First-principles data

compound & system & method & remark & result \\
\hline
pristine Cu$_{2}$O(111) & ordered monolayer of the carboxylic acid C13H10O2 (R-COOH → RCOO* + H*, R = biphenyl-4-yl, H* on a surface anion), areal density 4.84 nm⁻², 3-molecule supercell & BEEF-vdW on rev-vdW-DF2 geometries & this kind of calculation missed its lab check; such changes were mostly too negative; a non-stoichiometric surface may be more stable; not every molecule is bonded to the surface; protons moved, so the layer isn't quite the equation's product; includes a rearrangement of the surface & WF shift vs. uncoated substrate (flat-band vacuum-level step) -1.92 eV \\
SiH$_{3}$I/TaSi$_{2}$(10$\bar{1}$2) (Si-terminated) & - & optB88-vdW//rev-vdW-DF2 & the same calculation in rev-vdW-DF2 missed its lab check & adsorption energy, with more negative values meaning stronger binding -0.44 eV; E$_{form}$ (ref. SiH$_{4}$(g), HI(g), H$_{2}$(g)) -1.11 eV \\
complex formation in water (C$_{2}$H$_{5}$NO$_{2}$ + [TiO(OH)$_{4}$]²⁻ → [TiO(C$_{2}$H$_{4}$NO$_{2}$)(OH)$_{3}$(H$_{2}$O)]²⁻) & ligand, in any protonation state: glycinate & PBE0-D3(BJ)/SMD//B3LYP-D4 with no outer waters & not checked against measurements, and ωB97M-V/SMD's mean absolute error on binding constants is 8.1 log units & decadic logarithm of K$_{eq}$ at 25 °C 2.5 \\
the aqueous cleavage of the Hf-O bond of Hf(OH)3-OHf(OH)3 (a cluster model of HfO2) by acid hydrolysis with H3O⁺ & 3 further explicit waters, etchant at 1 mol/L, hydrolysis & LC-ωPBE-D3(BJ)/SMD//B3LYP-D4 & this method missed its lab check; the metal has fewer neighbors than in many solids, so may react far more easily than its film; the metal may hold too few waters; ωB97M-V's barriers on metals are below measured ones; forms with a further bridge, which can be much lower, were left out & ΔG‡(25 °C, largest rise from reactants or any earlier minimum) 67.6 kJ/mol; log10 of the per-bond transition state theory rate in s⁻¹ at 25 °C in 1 M etchant 0.9 \\